DFT results

r²SCAN on HSE06 geometries gives tin-site cobalt in cassiterite (O2Sn) (charge 0, spin 1/2, about D2h symmetry, nucleus: Sn with 6 O at 2.06 to 2.07 Å, 5.74 Å from the atom with the most spin, mean of 8 alike) (remark: the isotropic part lacks core polarization) a Fermi contact term of the ¹¹⁹Sn hyperfine interaction of -0.92 MHz and an A_dip(¹¹⁹Sn) (A∥ = A_iso + 2A_dip) of -0.11 MHz. DD-PBE0 on HSE06 geometries gives gallium-site tin neighboring gallium-site lithium in beta-Ga2O3 (space group C2/m, #12) (charge +1, spin 1, on the Ga site with 4 O at a mean 1.84 Å and the Ga site with 6 O at a mean 2.00 Å, about Cs symmetry, nucleus: Sn with 6 O at 2.01 to 2.12 Å, part of the defect, 4.49 Å from the atom with the most spin) (remark: the isotropic part lacks core polarization) a Fermi contact term of the ¹¹⁹Sn hyperfine interaction of 3.90 MHz and an A_dip(¹¹⁹Sn) (A∥ = A_iso + 2A_dip) of -0.18 MHz. r²SCAN on HSE06 geometries gives Be on C's site next to Sn on C's site in C (space group Fd-3m) (charge -1, spin 1/2, about C3v symmetry, nucleus: Sn with 6 C at 1.93 to 2.46 Å and 1 Be at 1.96 Å, part of the defect, 1.96 Å from the atom with the most spin) (remark: the isotropic part lacks core polarization) a Fermi contact term of the ¹¹⁹Sn hyperfine interaction of -6682 MHz and an A_dip(¹¹⁹Sn) (A∥ = A_iso + 2A_dip) of -352 MHz. HSE06 predicts that O on As's site next to Sn on Ga's site in zinc-blende GaAs (space group F-43m) (charge +1, spin 1/2, about C3v symmetry, nucleus: Sn with 3 As at 2.61 Å and 1 O at 2.97 Å, part of the defect and with the most spin) (remark: this charge is never the stable one; the isotropic part lacks core polarization) has a Fermi contact term of the ¹¹⁹Sn hyperfine interaction of -4758 MHz and an A_dip(¹¹⁹Sn) (A∥ = A_iso + 2A_dip) of -329 MHz.